Computed values

O5V2 in P4/nmm; G0W0 from r2SCAN; electron complexity factor (G0W0) 4.1; G₀W₀ conduction-band effective mass in the light-mass direction 1.16 m0; assured Nv*K* for electrons from one-shot GW 2.3; assured G0W0 electron DOS effective mass 2.68 m0